First-principles data

Calculations on the reaction AlH3(N(CH3)3)* → AlH3* + N(CH3)3* on Al-terminated γ-TiAl(110) precovered with 19.0 Ti per nm² (1.37 nm² cell) with rev-vdW-DF2 (remark: the surface itself rearranges; the layer rearranges into a lower form than its reference) yield a length of the breaking Al-N bond in the transition state of 3.18 Å, an absolute value of the transition-state imaginary frequency, frozen slab of 41 cm⁻¹ and a ZPE difference between transition state and initial state of -0.09 eV.